Formula, Space group, System, Method, Remark, Result
gaseous TeH(NHtBu)⁺, -, "doublet, cation of: (tert-butylamido)hydridotellurium", ωB97X-D3(BJ), the ion is at best metastable, Te Hirshfeld charge 0.58 e; q_Hirshfeld(terminal H on central Te) 0.06 e; Hirshfeld charge on the t-butylamido ligand 0.37 e; Hirshfeld Nα − Nβ for the Te atom 0.53; Hirshfeld spin on the terminal H bound directly to the central Te 0.01; Hirshfeld spin population on the t-BuNH ligand 0.46
NbN (niobium mononitride), Fm-3m, "uniaxial tension along [111] superimposed on a constant hydrostatic pressure of 4 GPa, other stress components relaxed, stress and strain relative to the hydrostatic state", RPBE, "in r2SCAN the structure is unstable, or nearly so, even before it's strained", true stress at 45% elongation 92.7 GPa; true stress at 47.5% elongation 94.0 GPa; true stress at 50% elongation 94.5 GPa; true stress at 52.5% elongation 94.6 GPa; true stress at 55% elongation 94.0 GPa; true stress at 57.5% elongation 92.8 GPa
CoSi2 (cobalt disilicide), Fm-3m, "F interstitial migration, at 1 bar F2, assuming a dilute solution and no compound formation", r2SCAN + harmonic transition-state theory, "not checked against measurements; reaching this path from the most stable site may cost more; beyond the dilute limit, so only a formal value", log₁₀ of the permeability Φ (atoms m⁻¹ s⁻¹) at 100 °C 5.8; log₁₀ of the permeability Φ (atoms m⁻¹ s⁻¹) at 400 °C 11.5; log₁₀ of the permeability Φ (atoms m⁻¹ s⁻¹) at 800 °C 14.2
"In-Ga-Zn oxide (amorphous, 3:1:1 metal atomic ratio)", -, "O atom (of a hydroxyl; neighbours Ga at 1.93 Å (which has 4 O), Zn at 2.08 Å (5 O), In at 2.22 Å (6 O); H at 1.015 Å; 1.01 Å from the defect) at interstitial H (charge -1; as a hydroxyl; nearest metals Ga at 2.4 Å, Zn at 2.5 Å, In at 2.6 Å, In at 2.8 Å and In at 2.9 Å)", HSE06 ΔSCF on r2SCAN geometries, "a learned potential made the glass; it may ionize in a larger cell; metals trap two of the electrons, and in HSE06 such forms are almost never as stable as charge +1; includes a lasting rearrangement of the glass; without the cell's charged background, about 0.2 eV higher per unit of positive charge", O 1s core-level binding energy shift relative to the O average in the defect-free film 2.02 eV
α-cristobalite SiO2(101) surface with 4.9 single silanol groups per nm², -, "C atom (in C5H12CuNO; bonded to H, O and 2 C) of the adsorbed product of the step O-H* + Cu(dmap)2 → O-Cu(dmap)* + Hdmap (dmap = 1-dimethylamino-2-propoxo), at a coverage of 0.61/nm²", PBEsol ΔSCF on r2SCAN+rVV10 geometries, not checked against measurements; the product may have lower forms, C 1s BE shift from C with 4 bonded H neighbors in CH4 vapor 1.61 eV
"SiH2I2* → SiHI2* + H* on NiSi(111) (Ni/Si-terminated) with 1.3 nm⁻² of preadsorbed N,N'-diisopropylacetamidinate", -, "1.54 nm² cell, iPr-amd: N,N'-diisopropylacetamidinate", RPBE//rev-vdW-DF2, "an adsorbed state may be short-lived; the reactant is unbound in this method, so this means little", activation energy (Ea) relative to the adsorbed reactant state 1.01 eV
"In-Ga-Zn oxide (amorphous, 2:1:3 metal atomic ratio)", -, "O atom (bonded to 2 Ga and 1 Zn at 1.86 to 1.95 Å), defect-free, melt-quenched sample 7", r2SCAN with semicore states, such values missed their lab check; a learned potential made the glass, ¹⁷O quadrupolar coupling constant C_Q 3.66 MHz
Ta (tantalum metal), Im-3m, dissolved Li, RPBE on r2SCAN geometries, the same calculation in r2SCAN missed its lab check; this route is in doubt, "Q_int (equilibrium, from the most stable site) 2.45 eV"
an O vacancy with added H near the interface of amorphous Al2O3 on monolayer MoS2, -, 1.5 Å into the amorphous Al2O3 from interface 1, HISS, one site in one model; not checked against measurements, "binding energy with respect to atomic H (positive = exothermic binding), q = +1 → +1 3.95 eV"
diffusion of the interstitial C along the coincidence interface of tetragonal WSi2(110) with Ta-terminated WC-type TaN(0001), -, "matched at 4:9 surface cells, rotated by 0.2°, TaN strained by 3.1% and 2.3%", PBEsol, the same calculation in r2SCAN missed its lab check; an idealized interface, segregation energy referenced to the identical defect in bulk WSi2 (negative values favor segregation) -4.20 eV
reaction Ru(EtCp)2* → Ru(cyclo[C(CHCH3)CHCHCHCH])(EtCp)* + H* on Al-terminated RuAl(100) precovered with 13.6 H per nm², -, slab cell with a surface area of 1.61 nm², r2SCAN+rVV10//rev-vdW-DF2, the same calculation in rev-vdW-DF2 missed its lab check on clean surfaces' barriers; any barrier to entering the layer is left out, TS energy vs. gas-phase reactant -0.18 eV
fluorinated m-HfO2(-111) with 18.3 F/nm², -, "reaction Hf(SCH3)* + 3 F* → Hf vacancy + HfF3(SCH3)(g) at a top Hf atom (originally bonded to 6 F; already out on the surface, 6.3 Å from its lattice site), 1.31 nm² supercell with the surface rebuilt", HSE06-D3(BJ)//r2SCAN+rVV10, "not checked against measurements; the surface has many rebuilt forms, and lower ones may exist; the surface is metastable, as it has a lower form", desorption energy of the volatile etch product 2.58 eV